First-principles data

Pd7P3 [R-3] / DFT (r2SCAN) / resistivity–mean free path product along the worst axis: 23.8 ×10⁻¹⁶ Ω m²
K2CeAu2Se4 [C2/m] / r2SCAN+rVV10 / formation enthalpy: -1.15 eV per atom
SnGeSe2 [P21/m] / r2SCAN+rVV10 shifted to the HSE06 gap / theoretical absorption threshold measured from the band-gap energy: 0.37 eV / threshold energy for direct absorption of 10 per micrometer: 1.92 eV / direct-transition absorption coefficient α(589 nm): 18 per μm / ideal solar cell efficiency η (thickness L = 0.5 μm, direct absorption): 21.5 %
HgPtAsO6 [P-31c] / hybrid DFT (HSE06) / max abs(m) in Pt atomic spheres: 0.25 Bohr magnetons / max abs(m) in O atomic spheres: 0.11 Bohr magnetons
ScPdAg2 [F-43m] / DFT (r2SCAN) / ε1 at 633 nm: -1.0 / imaginary part of the dielectric constant at a wavelength of 633 nm: 2.6
Sc2AlCrS6 [R3] / hybrid DFT (HSE06) / theoretical smallest direct gap: 2.52 eV
BaB2H6 [R3m] / r2SCAN+rVV10 / effective mass of electrons: 0.95 m_0
MgCu4Sn-type GdMgNi4 / DFT (r2SCAN) / Gd atomic magnetic moment μ(Gd): 7.10 Bohr magnetons / Ni atomic magnetic moment μ(Ni): -0.28 Bohr magnetons
AgIn5S8 [C2] / r2SCAN+rVV10 / volume: 25.2 A^3/atom
C8H4F3NO3 [Pnma] / r2SCAN+rVV10 / average partial charge on carbon by Bader partitioning: 0.40 e / average partial charge on hydrogen by Bader partitioning: 0.14 e / average partial charge on oxygen by Bader partitioning: -0.70 e / average partial charge on nitrogen by Bader partitioning: 0.38 e / average partial charge on fluorine by Bader partitioning: -0.67 e
Ni8Al2As [Immm] / DFT (r2SCAN) / resistivity–mean free path product along the worst axis: 20.7 ×10⁻¹⁶ Ω m²
V3WRu2 [Cmmm], Ru-99 Moessbauer spectrometry / DFT (r2SCAN) / ⟨δ⟩ relative to Ru metal: 0.08 mm/s